Within transition-state theory on r2SCAN+rVV10, one NH3 molecule in a-SiO2 (normal density, bond-switching model) (at one cell's bottleneck, in a ring of 9 Si and 9 O atoms, centred 2.46 Å from the nearest atom of the undisturbed glass, closest contact H to O 2.33 Å) (remark: not checked against measurements; the glass is a bond-switching model; may hold only below about 10^1 Pa; uncertain by an order of magnitude or more; a real film may be far more permeable) is found to have a cell-specific log10 permeability (mol/(m s Pa), dilute gas, T = 25 °C) of -17.3.
One N2 molecule in methyl-terminated OSG (SiCOH) with Me/Si ≈ 0.67 (Si27C18O45H54 cell) was studied in transition-state theory on r2SCAN on r2SCAN+rVV10 geometries (remark: not checked against measurements; the glass is a bond-switching model; uncertain by an order of magnitude or more; a real film may be far more permeable; in some cells the top is approximate, as no saddle converged, or the gas only turns or shifts at the saddle, or what the saddle joins is unconfirmed, or one of the path's saddles is unconfirmed, so the barrier may be too low), where its base-10 logarithm of the dilute-gas permeability P in mol/(m s Pa) at 25 °C, median across 5 cells equals -21.1, its base-10 logarithm of the dilute-gas permeability P in mol/(m s Pa) at 200 °C, median across 5 cells equals -18.6 and its base-10 logarithm of the dilute-gas permeability P in mol/(m s Pa) at 400 °C, median across 5 cells equals -17.2.